DFT-PBEsol predicts that Ba3NBi in Pm-3m has a mean atomic volume of 33.5 Å^3/atom.

DFT-r2SCAN predicts that Zn(Al) (6-fold site) in aluminum oxide in R3m (1 out of 14) has an a-axis length of 3.022 Å, a lattice constant c of 17.31 Å, an average distance from the impurity site to the 6 nearest atoms of 2.102 Å and a lattice volume change on a per-atom basis of 1.077 %.

DFT-PBE gives the (11-20) surface of ZrTiN2 in R-3m (9.3 Å film) a vacuum work function of 2.35 eV.

PET-OMat-S (machine-learned potential) predicts that a GaB2N3(100) slab in Imm2 (thickness t = 5.4 Å) has a surface energy γ of 1.45 J/m^2.